Computed values

crystal; symmetry; case; method; remark; result
CaMnCl₄; P2/m, No. 10; isolated sheet, 1L; DFT (LDA); -; ionization energy 6.83 eV
(101̄0)-oriented MgYNi₂Ga₂ surface; P3̄m1, No. 164; d_slab = 3.6 Å; vdW-DF2; doubtful: it includes the strain energy of another functional's geometry; surface energy 1.09 J/m2